Computed values

La5Rh4Si10 (space group P4/mbm) by r2SCAN => La 5d PDOS per atom integrated over occupied states 2.3, EF-referenced center of mass of the occupied La 5d partial DOS -2.67 eV, La 4f PDOS per atom integrated over occupied states 0.2, EF-referenced center of mass of the occupied La 4f partial DOS -1.78 eV, Rh 4d PDOS per atom integrated over occupied states 8.3, EF-referenced center of mass of the occupied Rh 4d partial DOS -2.82 eV
HfMnRhTi (space group F-43m) by r2SCAN => calculated bandgap energy 0.0 eV
Ni8PtV2 (space group C2/m) by r2SCAN => ρλ product along the least favorable axis 17.4 ×10⁻¹⁶ Ω m², current spin polarization 5 %
Au2CaP (space group Cm) by r2SCAN => mean atomic volume 22 Å^3/atom
Ge2Nb2V (space group P4/mbm) by r2SCAN => average atomic basin volume of niobium from Bader analysis 15.6 Å³, average atomic basin volume of vanadium from Bader analysis 12.8 Å³, average atomic basin volume of germanium from Bader analysis 18.0 Å³
La3Rh2 (space group R-3c) by r2SCAN => unscreened free-carrier plasma energy ħω_p 2.47 eV, minimum Drude plasma frequency over polarization directions 2.32 eV, energy of the lowest-lying plasmon 9.81 eV, solar absorptance at zero transmittance 47 %, light transmittance τv of a 10 nm layer 26 %, width of the energy range where the principal components of Re ε differ in sign 0.00 eV
H7MnNa3 (space group Fmm2) by r2SCAN => spacing between the uppermost valence band and the next one of like spin 0.72 eV
Mn2Sn7Sr3 (space group Cmmm) by r2SCAN => magnetic moment per atom 0.0 μ_B/atom
MgMnO2 (space group P2_1/m) by r2SCAN+U => Mn 3d PDOS per atom integrated over occupied states 5.2, mean energy of the filled manganese 3d states measured from the valence band edge -2.55 eV, O 2p PDOS per atom integrated over occupied states 5.4, mean energy of the filled oxygen 2p states measured from the valence band edge -3.64 eV
BaCuO7Te2 (space group Ama2) by r2SCAN => electron DOS mass mde 3.9 m_0, NC (300 K) 2e+20 per cm³, energy separation to the next conduction band of the same spin 0.01 eV, effective mass of a hole (m*h) 6.2 m_0, hole density-of-states effective mass 8.1 m_0, 300 K effective density of valence-band states NV 5.8e+20 per cm³
InS (space group P63/mmc) by r2SCAN+rVV10 => average atomic basin volume of indium from Bader analysis 22.8 Å³, average atomic basin volume of sulfur from Bader analysis 29.7 Å³
AcFrMnSe3 (space group Cmcm) by r2SCAN+rVV10 => average atomic basin volume of francium from Bader analysis 44.7 Å³, average atomic basin volume of manganese from Bader analysis 15.4 Å³, average atomic basin volume of actinium from Bader analysis 25.7 Å³, average atomic basin volume of selenium from Bader analysis 41.9 Å³
In3Ni8Y (space group R3m) by r2SCAN => principal EFG component Vzz at the Y site -1.54 ×10²¹ V/m², asymmetry parameter η of the Y EFG tensor 0.00
NaInHfCl6 (space group P-31c) by r2SCAN+rVV10 => formation enthalpy -1.9 eV/atom
Ni5Cu (space group Cmmm) by r2SCAN => Ni 3d PDOS per atom integrated over occupied states 8.8, EF-referenced center of mass of the occupied Ni 3d partial DOS -2.18 eV, Cu 3d PDOS per atom integrated over occupied states 9.7, EF-referenced center of mass of the occupied Cu 3d partial DOS -3.11 eV
Au5Ca6Zn (space group Immm) by r2SCAN => N(EF) 0.69 per eV per atom
Mn2Pt8Ti (space group C2/m) by r2SCAN => Fermi-level DOS including spin-orbit effects 0.73 per eV per atom, atomization energy per atom with SOC 5.35 eV/atom
C3Sb3Ti4Zr2 (space group C2/c) by r2SCAN => Fermi-level DOS including spin-orbit effects 0.58 per eV per atom
BaF5V (space group P2_12_12_1) by r2SCAN+U => average atomic basin volume of barium from Bader analysis 23.3 Å³, average atomic basin volume of vanadium from Bader analysis 7.7 Å³, average atomic basin volume of fluorine from Bader analysis 13.9 Å³
MgMnO8Se2 (space group I-4m2) by r2SCAN+U => elastic constant C11 136 GPa, elastic constant C12 37.8 GPa, elastic constant C13 79.6 GPa, elastic constant C33 239 GPa, elastic constant C44 40.4 GPa, elastic constant C66 20.7 GPa
ordered Hf0.2Ti0.8Te2 (space group P-3m1) by r2SCAN+rVV10 => mean atomic volume 28 Å^3/atom
I4LiTe (space group Cccm) by HSE06 => calculated band-gap energy (incl. SOC) 0.00 eV
RuAgSn4 (space group I4/mcm) by r2SCAN => principal EFG component Vzz at the Sn site 11.8 ×10²¹ V/m², asymmetry parameter η of the Sn EFG tensor 0.64
Ag8Ba3Mg3 (space group Immm) by r2SCAN => lightness in the CIE L*a*b* color space 86, CIELAB a* (+ red, − green) 0.00, CIELAB b* 2, C* value in CIELAB color space 2
B2GaRh5Y2 (space group P4/mbm) by r2SCAN => R at λ = 450 nm 45 %, R at λ = 550 nm 49 %, R at λ = 633 nm 49 %, R at λ = 650 nm 49 %
Cu3La2PdSn4 (space group P-4m2) by r2SCAN => La 5d projected DOS at the Fermi level (states/eV per La atom) 0.64, La 4f projected DOS at the Fermi level (states/eV per La atom) 0.10, Pd 4d projected DOS at the Fermi level (states/eV per Pd atom) 0.29, Cu 3d projected DOS at the Fermi level (states/eV per Cu atom) 0.11, Sn 5s projected DOS at the Fermi level (states/eV per Sn atom) 0.059, Sn 5p projected DOS at the Fermi level (states/eV per Sn atom) 0.39
BiCo2GaNb2 (space group I-42d) by r2SCAN + spin-orbit coupling => r²SCAN energy gap with spin-orbit interaction 1.05 eV
La3SbSe2 (space group Immm) by HSE06 => calculated band-gap energy (incl. SOC) 0.00 eV
Pd6SnBi2 (space group I4mm) by r2SCAN => lightness in the CIE L*a*b* color space 85, CIELAB a* (+ red, − green) 0.00, CIELAB b* 4, C* value in CIELAB color space 4
Zr3Mn2Pd (space group P4/mmm) by r2SCAN => ρλ product along the least favorable axis 13.0 ×10⁻¹⁶ Ω m², current spin polarization 30 %
AgCuTi (space group P4/nmm) by r2SCAN => average partial charge on copper by Bader partitioning -0.56 e, average partial charge on silver by Bader partitioning -0.10 e
MoTe2 (space group Pmn21) by r2SCAN+rVV10 => lightness in the CIE L*a*b* color space 71, CIELAB a* (+ red, − green) -1, CIELAB b* -3, C* value in CIELAB color space 3